Simulation summary

r²SCAN+D3(BJ)-ATM gives trigonal Al$_2$InP$_2$Sb (space group P3m1, trigonal) an elastic stiffness coefficient c$_{13}$ of 37.53 GPa, an elastic stiffness coefficient c$_{33}$ of 141.7 GPa, an elastic stiffness coefficient c$_{44}$ of 31.80 GPa, a Poisson's ratio from the Hill-averaged bulk and shear moduli of 0.275, a Vickers hardness H$_V$ from an empirical formula of 5.651 GPa and a longitudinal acoustic velocity (polycrystalline average) of 5.526 km/s.
r²SCAN predicts that trigonal Nd$_2$O$_2$Se (space group P-3m1, trigonal) ((0001) plane strained biaxially by +1%) has a calculated bandgap energy of 1.0 eV.
LDA gives perovskite SnCdO$_3$ (remark: doubtful: it includes the strain energy of another functional's geometry) a relative energy vs. the Cm polymorph of -108.1 meV/atom.
GW (G₀W₀@PBE) gives trigonal Al$_4$SeS$_3$ (space group P3m1, trigonal) a calculated bandgap energy of 2.2 eV.